Sn2Ge5Si (C2/m) / r2SCAN / total magnetic moment per atom 0.0 μB per atom
Li2RuAl (Fm-3m) / r2SCAN / total magnetic moment per atom 0.0 μB per atom
HfZr4N4 (I4/m) / r2SCAN / shear elastic modulus 123 GPa / elastic modulus 312 GPa
HgAg2SiTe2Se2 (C2, no. 5) / r2SCAN+rVV10 / mass per unit volume 6.44 g/cm³ / energy relative to competing phases 67 meV/atom / cohesive energy 2.98 eV/atom
WNb11Ga3MnO36(001) slab (P1, no. 1) / r2SCAN / E_surf 0.6 J/m²
indium nitride In5N4 (R3m, no. 160) / r2SCAN+rVV10 / heat of formation -0.1 eV/atom
vanadium disulfide (R3, no. 146) / r2SCAN+rVV10 / barrier height for layer gliding 0.22 meV Å⁻² / interlayer slip barrier (harder-to-shear interface if there are two) 0.24 meV Å⁻²
AlCu2BSe4 (I-4, no. 82) / HSE06 / theoretical minimum vertical gap between the valence and conduction bands 2.65 eV / theoretical SOC-corrected band gap 2.60 eV / mass per unit volume 5.14 g/cm³ / energy relative to competing phases 14 meV/atom
In4LaBa2B4N4 (R3m, no. 160) / r2SCAN / theoretical energy band gap 0.0 eV
W3Pd2MgBa6O18 (I4/mmm, no. 139) / r2SCAN / total magnetic moment per atom 0.0 μB per atom
Nb10S18F3 (P3m1), (0001) surface / r2SCAN+rVV10 / E_surf 0.1 J/m²
Ta2Hf6BaSb4S24 (P-1, no. 2) / r2SCAN / shear elastic modulus 17 GPa / elastic modulus 41 GPa
barium digermanate (C2/m, no. 12) / r2SCAN / average volume per atom 12 Å^3/atom
barium scandium silicide BaScSi (P4/nmm, no. 129) / r2SCAN+rVV10 / average volume per atom 29 Å^3/atom
Ir3Ni4Y2Ba2H2 (C2/m, no. 12) / r2SCAN (remark: the magnetic order is undecided) / maximum magnetic moment on an individual atom 0.16 Bohr magnetons / μ_0M_s 0.00 T / magnitude of the spin polarisation P at the Fermi energy 0.00 % / energy of the lowest non-ferromagnetic order relative to the ferromagnetic state -0.8 meV per magnetic atom
Al4BeGeN6 (P21, no. 4) / HSEsol / theoretical energy band gap 5.3 eV
InTi2P3O12 (R-3c, no. 167) / HSE06 / total magnetic moment per atom 0.0 μB per atom
MgCaLiSiN3 (C2/m, no. 12) / HSEsol / theoretical minimum vertical gap between the valence and conduction bands 4.50 eV / mass per unit volume 2.96 g/cm³ / energy relative to competing phases 45 meV/atom
Bi16TiSi11O49 (P1, no. 1) / HSE06 / theoretical energy band gap 5.1 eV
lanthanum copper phosphide LaCu4P3 (P4/nmm, no. 129), (112) slab / r2SCAN / workfunction 4.2 eV
Sr5Ba4B6N12 (P-43m, no. 215) / r2SCAN / r2SCAN high-frequency relative permittivity 4.01
intermetallic Os4Ir (I4/m, no. 87), dilute Cu solute / r2SCAN / solution energy of Cu 0.78 eV / Cu solution enthalpy at saturation 0.78 eV / misfit volume of Cu -1.3 Å^3 / change in heat of solution ΔH_sol on going from the elemental reference to saturation 0.00 eV
W2Cs3Si2N8(111) slab (I-42d, no. 122) / r2SCAN / E_surf 1.0 J/m²
intermetallic Fe2PdAu (P4mm, no. 99) / r2SCAN / maximum magnetic moment on an individual atom 3.14 Bohr magnetons / μ_0M_s 1.29 T / magnitude of the spin polarisation P at the Fermi energy 67 % / energy of the lowest non-ferromagnetic order relative to the ferromagnetic state 9.6 meV per magnetic atom